{"compound": "ScCu2P2", "space_group": "P-3m1", "method": "r2SCAN meta-GGA", "atomic volume [Å³/atom]": 15.4}
{"compound": "CeNi6Zn6", "space_group": "Immm", "method": "revTPSS", "atomic volume [Å³/atom]": 13.0}
{"compound": "HgGa2Se3", "space_group": "Pmma", "method": "HSE06 hybrid DFT", "calculated E_g^dir [eV]": 1.10, "calculated E_g (with SOC) [eV]": 0.87}
{"compound": "Mn2VAl", "space_group": "Fm-3m", "system": "(210) surface", "method": "r2SCAN meta-GGA", "surface energy γ [J m-2]": 2.06}
{"compound": "ThOsSi3", "space_group": "I4mm", "method": "r2SCAN meta-GGA", "atomic volume [Å³/atom]": 17.9}
{"compound": "TaBeB", "space_group": "P-6m2", "method": "r2SCAN meta-GGA", "atomic volume [Å³/atom]": 9.9}
{"compound": "Th2Cu2Sn", "space_group": "Cmmm", "system": "(041) surface", "method": "r2SCAN+rVV10", "work function [eV]": 3.45}
{"compound": "La3FeInS7", "space_group": "P63", "method": "r2SCAN meta-GGA", "remark": "the magnetic order is undecided", "maximum local magnetic moment [μ_B]": 3.39, "magnetisation μ_0M [T]": 0.00}
{"compound": "CuMnCl3", "space_group": "R-3", "method": "r2SCAN+U", "elastic shear modulus [GPa]": 10, "tensile modulus [GPa]": 25}
{"compound": "Al2CS", "space_group": "R-3m", "method": "HSE06 hybrid DFT", "calculated E_g^dir [eV]": 4.03}
{"compound": "Fe6Co", "space_group": "R-3m", "system": "(02-21) surface plane", "method": "r2SCAN meta-GGA", "surface energy γ [J m-2]": 2.72}
{"compound": "Ba2P7Br", "space_group": "P21/m", "method": "r2SCAN meta-GGA", "elastic shear modulus [GPa]": 17, "tensile modulus [GPa]": 43}